1. Zn2SeS [P-4m2], 2 + 2 superlattice: DFT-HSE06 computed energy gap 2.79 eV
2. γ-P3N5 [Imm2, orthorhombic], P = 16 GPa: PBE0-1/3 computed energy gap 5.76 eV; vs experiment: P3N5 (amorphous): optical gap = 5.1 eV (film, approximate value)
3. YScGa2N4 [C2/m], on the lattice of YScIn2N4: DFT-r2SCAN computed energy gap 1.77 eV
4. SnHf2SSe5 [Cm, monoclinic], uniaxial strain ε = +3% along [010]: vdW-DF2 computed energy gap 0.00 eV
5. Ga4AuAg5Ca2 [Immm, orthorhombic]: DFT-HSE06 computed energy gap 0.00 eV
6. orthorhombic PbCsBr3: TASK computed energy gap 4.43 eV
7. In3AsS2 [Immm, orthorhombic]: DFT-HSE06 computed energy gap 0.00 eV
8. CdAg2SiS2Se2 [Fmm2, orthorhombic]: DFT-HSE06 computed energy gap 1.53 eV
9. MgCdZnS3 [P3m1], -3.6% biaxial strain in the (0001) plane: rVV10 computed energy gap 1.50 eV
10. In2AuAsTe2 [I-4m2, tetragonal]: DFT-PBEsol computed energy gap 0.00 eV
11. Zn5CaTe6 [P-31m, trigonal]: HSE12 computed energy gap 0.00 eV
12. BeTe [F-43m, cubic], uniaxial strain ε = -0.5% along [001]: DFT-PBEsol computed energy gap 1.77 eV; vs experiment: unstrained BeTe (F-43m): band gap = 2.8 eV (indirect)
13. InSeF [P63mc, hexagonal]: DFT-r2SCAN computed energy gap 0.56 eV
14. beta-SrHN: evGW0@r2SCAN computed energy gap 3.73 eV
15. AlIn2PTe3 [Cm, monoclinic]: r2SCANh computed energy gap 0.85 eV
16. NiCoY2B2N2 [P-4m2, tetragonal]: TPSS computed energy gap 0.00 eV